Computed values

- Re atom inserted into amorphous W$_2$N, relaxed from the largest voids, mean over sites: DFT (r2SCAN) (remark: this method missed its lab check; a learned potential made the glass; an estimate, as the glass settled further at some sites; the glass settled further at some sites; single hops understate the barrier to diffusion) E$_{sol}$(TS) of the lowest-barrier hop, ref. bulk Re 2.91 eV
- bare AlN(000$\bar{1}$)-2×2 surface with Al adatoms, reaction Zn(C2H5)2(g) → ZnC2H5* + C2H5* (dissociative adsorption; ZnC2H5 goes to the N rest atom and C2H5 to the Al adatom) at an adatom and the nearest rest atom (bare Al and bare N), 1.00 nm² cell: r2SCAN+rVV10 formed Zn-N bond length in the final state (FS) 1.87 angstrom, formed C-Al bond length in the final state (FS) 1.96 angstrom
- tetragonal Hf$_{0.5}$Zr$_{0.5}$O$_2$:Se (P42/nmc), 6.25% anion-site substitution, stress-free, one quasi-random Hf16Zr16O60Se4 cell: r2SCAN+rVV10 (remark: this method missed its lab check; the tetragonal cell is distorted, and is tetragonal only on average; linear only in small fields) ⟨ε^S⟩, static relative permittivity 42.4, smallest principal component of the clamped static dielectric tensor 21.1, middle eigenvalue of the static dielectric tensor at fixed strain 45.8, largest principal static ε$_r$ at constant strain 60.4
- amorphous Al$_2$O$_3$ on the ($\bar{2}$01) surface of β-Ga$_2$O$_3$, O atom (bonded to 3 Al at 1.74 to 1.90 Å; 2.6 Å from the defect's centre; 4.7 Å into the amorphous Al2O3 from the other interface) at an O vacancy (charge +2; 5.4 Å into the amorphous Al2O3 from the interface) in a stack: HSE06 ΔSCF (remark: atoms' shifts narrowly missed their lab check; one small model of the interface; the glass has partly ordered; includes a wider rearrangement of the stack; atoms move off their sites; includes this model's interface dipole) O 1s core-level binding-energy shift vs. the mean line in undefected β-Ga$_2$O$_3$ 0.66 eV